intermetallic Fe4Ni [R-3m, #166], (0001) face, 10.0 Å slab | r2SCAN+rVV10 | electron work function: 4.9 eV